Simulation summary

LAK on r2SCAN geometries predicts that an O atom (neighbours Zn at 1.91 Å (which has 3 O), Zn at 1.93 Å (4 O), Zn at 2.07 Å (4 O), In at 2.24 Å (5 O); 2.67 Å from the defect) at an O vacancy (charge +1; the missing O was bonded to 2 In, 1 Ga and 1 Zn; nearest metals Ga at 1.9 Å, Zn at 2.0 Å, In at 2.2 Å, In at 2.3 Å and In at 3.7 Å) in a-InGaZnO4 (cooling rate 270 K/ps) (remark: a learned potential made the glass; it may ionize in a larger cell; this form is never the stable one in HSE06) has a s contribution to the local spin moment in the PAW sphere of 0.007 electrons and an on-site p spin magnetisation within the PAW radius of 0.027 electrons. HSE06 on r2SCAN geometries predicts that a Zn atom (neighbours O at 1.89, 1.95, 1.97 and 2.08 Å; nearest metal Ga at 3.04 Å; 4.85 Å from the defect) at an O vacancy (charge +1; the missing O was bonded to 2 Ga and 2 Zn; nearest metals Ga at 1.7 Å, Zn at 2.4 Å, Zn at 2.7 Å, Ga at 2.9 Å and Zn at 3.3 Å) in amorphous Ga-Zn oxide (Ga:Zn = 1:2) (remark: a learned potential made the glass; it may ionize in a larger cell; this form is never the stable one in HSE06) has a s contribution to the local spin moment in the PAW sphere of 0.003 electrons, an on-site p spin magnetisation within the PAW radius of 0.002 electrons and a l = 2 spin population in the atom's PAW augmentation sphere of 0.001 electrons. r²SCAN gives a Ga atom (neighbours O at 1.84, 1.86 and 1.92 Å; nearest metal In at 3.00 Å; 1.65 Å from the defect) with the most spin in its sphere at an O vacancy (charge +1; the missing O was bonded to 1 In, 1 Ga and 1 Zn; nearest metals Ga at 1.6 Å, In at 2.3 Å, Zn at 2.6 Å, Ga at 3.4 Å and Zn at 3.5 Å) in amorphous oxide with a metal composition of In:Ga:Zn = 2:1:1 (remark: a learned potential made the glass; this form is never the stable one in HSE06) a s contribution to the local spin moment in the PAW sphere of 0.096 electrons, an on-site p spin magnetisation within the PAW radius of 0.114 electrons and a l = 2 spin population in the atom's PAW augmentation sphere of 0.003 electrons. r²SCAN predicts that an O atom (neighbours Ga at 1.85 Å (which has 4 O), Zn at 1.99 Å (4 O), In at 2.20 Å (5 O), In at 2.54 Å (4 O); 3.18 Å from the defect) at an O vacancy (charge +1; the missing O was bonded to 2 In and 2 Zn; nearest metals In at 1.9 Å, Zn at 2.2 Å, In at 2.3 Å, Zn at 2.6 Å and In at 3.4 Å) in amorphous oxide with a metal composition of In:Ga:Zn = 4:2:3 (remark: a learned potential made the glass; this form is never the stable one in HSE06) has a s contribution to the local spin moment in the PAW sphere of 0.010 electrons and an on-site p spin magnetisation within the PAW radius of 0.072 electrons. r²SCAN gives a Zn atom (neighbours O at 1.95, 1.99 and 2.05 Å; nearest metal Ga at 2.67 Å; 1.63 Å from the defect) with the most spin in its sphere at an O vacancy (charge +1; the missing O was bonded to 1 Ga and 2 Zn; nearest metals Ga at 1.6 Å, Zn at 1.6 Å, Zn at 2.5 Å, Ga at 3.3 Å and Ga at 3.3 Å) in amorphous Ga-Zn oxide (Ga:Zn = 1:1) (remark: a learned potential made the glass; this form is never the stable one in HSE06) a s contribution to the local spin moment in the PAW sphere of 0.083 electrons, an on-site p spin magnetisation within the PAW radius of 0.067 electrons and a l = 2 spin population in the atom's PAW augmentation sphere of 0.002 electrons. r²SCAN gives an O atom (neighbours Zn at 1.93 Å (which has 4 O), Zn at 1.93 Å (4 O), Zn at 1.94 Å (3 O); 2.42 Å from the defect) at interstitial H (charge 0; as H on metal; nearest metals Zn at 1.8 Å, Zn at 1.8 Å, Ga at 3.1 Å, In at 3.1 Å and Zn at 3.2 Å) in amorphous oxide with a metal composition of In:Ga:Zn = 1:1:4 (remark: a learned potential made the glass; the structure isn't a minimum in HSE06; this form is never the stable one in HSE06) a s contribution to the local spin moment in the PAW sphere of 0.005 electrons and an on-site p spin magnetisation within the PAW radius of 0.144 electrons. r²SCAN predicts that a Zn atom (neighbours O at 1.91, 1.96, 1.98 and 2.01 Å; nearest metal Zn at 2.86 Å; 3.26 Å from the defect) at interstitial H (charge 0; as H on metal; nearest metals Ga at 1.8 Å, Ga at 2.5 Å, Zn at 2.7 Å, Zn at 3.1 Å and Zn at 3.3 Å) in amorphous oxide with a metal composition of In:Ga:Zn = 1:3:6 (remark: a learned potential made the glass; this form is never the stable one in HSE06) has a s contribution to the local spin moment in the PAW sphere of -0.002 electrons, an on-site p spin magnetisation within the PAW radius of -0.002 electrons and a l = 2 spin population in the atom's PAW augmentation sphere of 0.007 electrons. HSE06 on r2SCAN geometries predicts that an O atom (neighbours Ga at 1.89 Å (which has 4 O), Ga at 1.94 Å (3 O), In at 2.23 Å (5 O), In at 2.24 Å (6 O); 2.74 Å from the defect) at an O vacancy (charge +1; the missing O was bonded to 3 Ga; nearest metals Ga at 1.8 Å, Ga at 2.3 Å, Ga at 2.7 Å, Ga at 2.9 Å and Ga at 3.0 Å) in a-InGaO (In:Ga = 1:2) (remark: a learned potential made the glass; it may ionize in a larger cell; this form is never the stable one in HSE06) has a s contribution to the local spin moment in the PAW sphere of 0.008 electrons and an on-site p spin magnetisation within the PAW radius of 0.035 electrons. HSE06 on r2SCAN geometries gives an O atom (neighbours Ga at 1.87 Å (which has 4 O), Ga at 1.88 Å (3 O), Zn at 2.08 Å (4 O), Zn at 2.23 Å (5 O); 3.48 Å from the defect) at an O vacancy holding one H (charge 0; as H on metal; the missing O was bonded to 3 Ga; nearest metals Ga at 1.7 Å, Ga at 2.2 Å, Ga at 2.4 Å, Ga at 3.1 Å and Zn at 3.5 Å) in a-GaZnO (Ga:Zn = 5:1) (remark: a learned potential made the glass; this form is never the stable one in HSE06) a s contribution to the local spin moment in the PAW sphere of 0.011 electrons and an on-site p spin magnetisation within the PAW radius of 0.054 electrons. r²SCAN predicts that a Zn atom (neighbours O at 1.92, 1.93, 1.99 and 2.14 Å; H at 1.88 Å; nearest metal Zn at 2.64 Å; 1.88 Å from the defect) at interstitial H (charge 0; as H on metal; nearest metals Zn at 1.6 Å, Zn at 1.7 Å, Zn at 1.9 Å, Zn at 3.2 Å and Zn at 3.2 Å) in amorphous oxide with a metal composition of In:Ga:Zn = 2:1:3 (remark: a learned potential made the glass; the structure isn't a minimum in HSE06; this form is never the stable one in HSE06) has a s contribution to the local spin moment in the PAW sphere of -0.004 electrons, an on-site p spin magnetisation within the PAW radius of -0.003 electrons and a l = 2 spin population in the atom's PAW augmentation sphere of 0.029 electrons. HSE06 on r2SCAN geometries predicts that a Zn atom (neighbours O at 1.97, 1.97, 1.98 and 2.03 Å; nearest metal Ga at 2.91 Å; 4.94 Å from the defect) at an O vacancy (charge +1; the missing O was bonded to 1 In, 1 Ga and 1 Zn; nearest metals Ga at 1.8 Å, Zn at 1.9 Å, In at 2.4 Å, Zn at 3.3 Å and Zn at 3.4 Å) in amorphous oxide with a metal composition of In:Ga:Zn = 2:1:2 (remark: a learned potential made the glass; this form is never the stable one in HSE06) has a s contribution to the local spin moment in the PAW sphere of 0.004 electrons, an on-site p spin magnetisation within the PAW radius of 0.003 electrons and a l = 2 spin population in the atom's PAW augmentation sphere of 0.002 electrons. r²SCAN gives an In atom (neighbours O at 2.04, 2.07, 2.13 and 2.15 Å; nearest metal Zn at 3.14 Å; 2.51 Å from the defect) at an O vacancy holding one H (charge 0; as H on metal; the missing O was bonded to 1 In and 2 Ga; nearest metals In at 1.9 Å, Zn at 2.0 Å, In at 2.4 Å, In at 2.5 Å and Ga at 3.4 Å) in amorphous oxide with a metal composition of In:Ga:Zn = 4:1:1 (remark: a learned potential made the glass; the structure isn't a minimum in HSE06; this form is never the stable one in HSE06) a s contribution to the local spin moment in the PAW sphere of -0.001 electrons, an on-site p spin magnetisation within the PAW radius of 0.000 electrons and a l = 2 spin population in the atom's PAW augmentation sphere of 0.004 electrons.